First-principles data

compound, space group, theory, remark, formation energy [eV/atom]
Ti4Mo3Cu, Pmmm, BEEF-vdW, doubtful: it includes the strain energy of another functional's geometry, -0.08